Computed values

chalcopyrite BeSiAs2 in I-42d
functional: r²SCAN
me*: 0.34 m₀

Tl2AgNbS4 in Fddd
functional: r²SCAN+rVV10
me*: 1.10 m₀

monoclinic Na3La2UTe6 (sodium lanthanum uranium telluride) in C2/m, #12
functional: r²SCAN+rVV10
me*: 0.49 m₀

triclinic C9H14N2O2S in P-1, #2
functional: r²SCAN+rVV10
me*: 3.80 m₀

cubic BaSrCaMoO6 in F-43m, #216
functional: r²SCAN
me*: 0.96 m₀

Ca3MgTe4 in P4/mmm
functional: r²SCAN+rVV10
me*: 0.41 m₀

orthorhombic Gd2GaSbO7 in Imma, #74
functional: r²SCAN
me*: 0.39 m₀

triclinic C15H9NO3 in P-1, #2
functional: r²SCAN+rVV10
me*: 9.90 m₀

triclinic Pr6Si4S17 in P-1, #2
functional: r²SCAN
me*: 4.70 m₀

monoclinic Cu2NpCl6 (copper neptunium chloride) in P2_1/c, #14
functional: r²SCAN+rVV10
me*: 21.00 m₀

monoclinic Ni3OF5 in P2_1, #4
functional: r²SCAN+U
me*: 39.00 m₀

triclinic SrCaMn(PO4)2 in P-1, #2
functional: r²SCAN+U
me*: 0.56 m₀